Simulation summary

| formula | symmetry | method | result | lab value |
|---|---|---|---|---|
| diamond cubic Si | Fd-3m | GFN1-xTB (tight binding) | polycrystalline shear modulus in the Voigt-Reuss-Hill approximation 46.97 GPa; VRH Young's modulus 118.8 GPa; elastic constant C11 129.3 GPa; elastic constant C12 61.41 GPa; elastic constant C44 58.40 GPa; Poisson's ratio (Hill) 0.264 | shear modulus = 66.2 GPa, Young's modulus = 160 GPa (298 K), C11 = 166 GPa (cubic, single crystal, 298 K), C12 = 64 GPa (cubic, single crystal, 298 K, adiabatic), C44 = 79.6 GPa (cubic, single crystal, 298 K), Poisson's ratio = 0.27 (298 K) |
| Sr2Fe4P3Br3 | Amm2 | PET-OMat-S (machine-learned potential) | polycrystalline shear modulus in the Voigt-Reuss-Hill approximation 13.32 GPa; VRH Young's modulus 35.67 GPa; largest normal-mode wavenumber at the simulation cell's Brillouin-zone center 376.8 cm-1; Poisson's ratio (Hill) 0.339; longitudinal wave velocity of the polycrystalline aggregate 3.468 km/s; transverse acoustic velocity vT in polycrystalline form 1.711 km/s | - |
| TiGeN₂O | Cc | MACE-MPA-0 (machine-learned potential) | polycrystalline shear modulus in the Voigt-Reuss-Hill approximation 32.39 GPa; VRH Young's modulus 82.22 GPa; largest normal-mode wavenumber at the simulation cell's Brillouin-zone center 690.2 cm-1; E_mix (ref. Ti₂N₂O and Ge₂N₂O, both Cmc21) 48.95 meV per atom; Poisson's ratio (Hill) 0.269; longitudinal wave velocity of the polycrystalline aggregate 5.456 km/s | - |
| Mg₃CoSi₂O₈ | Pmc2₁ | SevenNet-0 (machine-learned potential) | polycrystalline shear modulus in the Voigt-Reuss-Hill approximation 54.37 GPa; VRH Young's modulus 140.6 GPa; largest normal-mode wavenumber at the simulation cell's Brillouin-zone center 930.1 cm-1; Poisson's ratio (Hill) 0.293; longitudinal wave velocity of the polycrystalline aggregate 7.302 km/s; transverse acoustic velocity vT in polycrystalline form 3.951 km/s | - |
| NaBa₂O₆Cl | Fm3̄m | PBEsol | polycrystalline shear modulus in the Voigt-Reuss-Hill approximation 54.29 GPa; VRH Young's modulus 136.6 GPa; elastic constant C11 158.4 GPa; elastic constant C12 62.15 GPa; elastic constant C44 58.84 GPa; largest normal-mode wavenumber at the simulation cell's Brillouin-zone center 628.5 cm-1 | - |
| GaAlNP | P222₁ | PBE | polycrystalline shear modulus in the Voigt-Reuss-Hill approximation 64.19 GPa; VRH Young's modulus 161.6 GPa; largest normal-mode wavenumber at the simulation cell's Brillouin-zone center 534.8 cm-1; Poisson's ratio (Hill) 0.259; empirical Vickers hardness estimate 9.693 GPa; longitudinal wave velocity of the polycrystalline aggregate 7.216 km/s | - |
| Al2SbAs | Pmc21 | PET-OMAD-S (machine-learned potential) | polycrystalline shear modulus in the Voigt-Reuss-Hill approximation 30.33 GPa; VRH Young's modulus 77.43 GPa; largest normal-mode wavenumber at the simulation cell's Brillouin-zone center 342.9 cm-1; Poisson's ratio (Hill) 0.276; empirical Vickers hardness estimate 4.580 GPa; longitudinal wave velocity of the polycrystalline aggregate 4.937 km/s | - |
| MgCdZnO₃ | P3m1 | PBE | polycrystalline shear modulus in the Voigt-Reuss-Hill approximation 60.07 GPa; VRH Young's modulus 158.5 GPa; elastic constant C11 230.7 GPa; elastic constant C12 106.3 GPa; elastic constant C13 93.78 GPa | - |